DFT results

low-density a-InGaZnO4 model with ρ = 5.53 g·cm⁻³, Ga atom (bonded to 4 O at 1.82 to 1.87 Å) (the lower in coupling of 2 such), pristine, quenched model 8 by DFT (r2SCAN) (remark: such values missed their lab check; a learned potential made the glass) → C_Q (e²qQ/h) of ⁷¹Ga -10.3 MHz, asymmetry ηQ of the quadrupole coupling tensor 0.88
amorphous In-Ga-Zn oxide (In:Ga:Zn = 3:1:1), Ga atom (bonded to 5 O; 3.38 Å from the defect) at interstitial H (charge -1; as a hydroxyl; nearest metals Ga at 2.5 Å, In at 2.7 Å, In at 3.0 Å, In at 3.0 Å and In at 3.3 Å) by DFT (r2SCAN) (remark: such values missed their lab check; a learned potential made the glass; it may ionize in a larger cell; metals trap two of the electrons, and in HSE06 such forms are almost never as stable as charge +1; includes a lasting rearrangement of the glass) → C_Q (e²qQ/h) of ⁷¹Ga -11.5 MHz, asymmetry ηQ of the quadrupole coupling tensor 0.41
amorphous oxide with a metal composition of In:Ga:Zn = 2:1:1, Ga atom (bonded to 4 O; 2.31 Å from the defect) at an O vacancy (charge +2; the missing O was bonded to 1 In and 2 Ga; nearest metals Ga at 2.3 Å, In at 2.5 Å, Ga at 2.6 Å, In at 3.1 Å and In at 3.6 Å) by DFT (r2SCAN) (remark: such values missed their lab check; a learned potential made the glass) → C_Q (e²qQ/h) of ⁷¹Ga 22.5 MHz, asymmetry ηQ of the quadrupole coupling tensor 0.56
amorphous-phase Ga2O3, Ga atom (with a share of the trapped electrons; neighbours O at 1.87 and 1.91 Å; H at 1.66 Å; nearest metal Ga at 2.41 Å; 1.66 Å from the defect) at an O vacancy holding one H (charge -1; as H on metal; the missing O was bonded to 4 Ga; nearest metals Ga at 1.9 Å, Ga at 2.1 Å, Ga at 2.2 Å, Ga at 2.3 Å and Ga at 3.2 Å) by HSE06 on r2SCAN geometries (remark: such values missed their lab check; a learned potential made the glass; metals trap two of the electrons, and in HSE06 such forms are almost never as stable as charge +1) → C_Q (e²qQ/h) of ⁷¹Ga -21.7 MHz, asymmetry ηQ of the quadrupole coupling tensor 0.84
amorphous oxide with a metal composition of In:Ga:Zn = 1:3:2, Ga atom (bonded to 4 O; 3.34 Å from the defect) at interstitial H (charge +1; as a hydroxyl; nearest metals Zn at 2.5 Å, In at 2.7 Å, Zn at 2.8 Å, Ga at 3.0 Å and Zn at 3.0 Å) by HSE06 on r2SCAN geometries (remark: such values missed their lab check; a learned potential made the glass) → C_Q (e²qQ/h) of ⁷¹Ga 25.5 MHz
amorphous In-Ga oxide (In:Ga = 1:2), Ga atom (bonded to 4 O at 1.82 to 1.89 Å), defect-free, quenched sample 1 by HSE06 on r2SCAN geometries (remark: such values missed their lab check; a learned potential made the glass; the sign means little, as η is near 1) → C_Q (e²qQ/h) of ⁷¹Ga -17.9 MHz
amorphous gallium zinc oxide with an atomic Ga:Zn ratio of 5:1, Ga atom (bonded to 5 O; 2.08 Å from the defect) at an O vacancy holding one H (charge -1; as H on metal; the missing O was bonded to 2 Ga and 2 Zn; nearest metals Ga at 1.4 Å, Ga at 1.7 Å, Ga at 2.1 Å, Ga at 3.0 Å and Ga at 3.6 Å) by LAK on r2SCAN geometries (remark: such values missed their lab check; a learned potential made the glass; metals trap two of the electrons, and in HSE06 such forms are almost never as stable as charge +1) → C_Q (e²qQ/h) of ⁷¹Ga -19.3 MHz
amorphous oxide with a metal composition of In:Ga:Zn = 1:3:6, Ga atom (bonded to 4 O at 1.79 to 1.93 Å), pristine, quenched model 1 by r2SCAN with semicore states (remark: such values missed their lab check; a learned potential made the glass) → C_Q (e²qQ/h) of ⁷¹Ga 23.5 MHz
amorphous gallium zinc oxide with an atomic Ga:Zn ratio of 1:1, Ga atom (bonded to 4 O; 3.82 Å from the defect) at an O vacancy holding one H (charge -1; as H on metal; the missing O was bonded to 2 Ga and 2 Zn; nearest metals Zn at 1.9 Å, Ga at 2.1 Å, Ga at 2.1 Å, Zn at 2.2 Å and Zn at 3.2 Å) by DFT (r2SCAN) (remark: such values missed their lab check; a learned potential made the glass; metals trap two of the electrons, and in HSE06 such forms are almost never as stable as charge +1) → C_Q (e²qQ/h) of ⁷¹Ga 6.5 MHz, asymmetry ηQ of the quadrupole coupling tensor 0.70
amorphous oxide with a metal composition of In:Ga:Zn = 1:2:1, Ga atom (bonded to 4 O at 1.81 to 1.92 Å) (the 2nd highest in coupling of 3 such), pristine, quenched model 2 by LAK on r2SCAN geometries (remark: such values missed their lab check; a learned potential made the glass) → C_Q (e²qQ/h) of ⁷¹Ga 16.8 MHz
amorphous indium gallium oxide with an atomic In:Ga ratio of 1:1, Ga atom (bonded to 5 O at 1.85 to 2.00 Å), pristine, quenched model 4 by HSE06 on r2SCAN geometries (remark: such values missed their lab check; a learned potential made the glass) → C_Q (e²qQ/h) of ⁷¹Ga -14.0 MHz
amorphous oxide with a metal composition of In:Ga:Zn = 1:4:1, Ga atom (bonded to 4 O at 1.80 to 1.88 Å), pristine, quenched model 1 by LAK on r2SCAN geometries (remark: such values missed their lab check; a learned potential made the glass) → C_Q (e²qQ/h) of ⁷¹Ga -17.6 MHz
amorphous indium gallium oxide with an atomic In:Ga ratio of 1:5, Ga atom (bonded to 5 O at 1.83 to 2.04 Å), pristine, quenched model 2 by DFT (r2SCAN) (remark: such values missed their lab check; a learned potential made the glass) → C_Q (e²qQ/h) of ⁷¹Ga -17.6 MHz, asymmetry ηQ of the quadrupole coupling tensor 0.43